Computed values

With PBE+D3(BJ), we obtain for ordered VS0.5Se0.5Te in P3m1, trigonal a density of 6.232 g/cm³, a mean distance to the nearest neighbour of 2.501 Å, a lattice constant a of 3.376 Å, a lattice constant c of 12.63 Å and a mean distance from V to its 6 nearest neighbours of 2.550 Å.

With PBE+D3(BJ), we obtain for a 2D sheet of BiScSe2Te (two monolayers stacked with a 180° twist, tellurium above bismuth) a lattice constant a of 4.036 Å, a mean distance to the nearest neighbour of 2.829 Å, a height between the outermost atoms of 16.67 Å and a spacing of the two layers' centres of 9.815 Å.

Calculations on C2Ru6ScZr in P4/mmm, tetragonal (periodic 1/1 multilayer) with PBEsol yield a density of states within about 0.4 eV of the Fermi level of 0.448 states/eV per atom.

Calculations on Hg2PbGeO6 in R32 (2 + 2 superlattice) with PBEsol yield a density of 10.38 g/cm³, a mean distance to the nearest neighbour of 2.043 Å, a lattice constant a of 5.546 Å, a lattice constant c of 28.00 Å, a mean distance from Pb to its 6 nearest neighbours of 2.170 Å and a mean distance from Ge to its 6 nearest neighbours of 1.955 Å.

Calculations on HfZrNbN3 in P3m1 with PET-OMat-S (machine-learned potential) yield a shear modulus (Hill average) of 120.6 GPa, a Young's modulus (Hill average) of 312.4 GPa, an elastic constant C11 of 401.6 GPa, an elastic constant C12 of 156.6 GPa, an elastic constant C13 of 203.5 GPa and an elastic constant C33 of 363.2 GPa.

With PBE+D3(BJ), we obtain for a 2D sheet of ordered In0.5Ga0.5Te (bilayer, 0° twist, Te atop Te) a binding energy of the two layers of 0.183 J/m².

Calculations on a 2D sheet of BiSbSe2Te (180°-twisted bilayer, Se-on-Se stacking) with r²SCAN+rVV10 yield an ionization potential of 5.71 eV.

Calculations on a sheet of MgCl2 (two layers, turned 180°, Cl over Cl) with r²SCAN+D4 yield an ionization potential of 8.63 eV.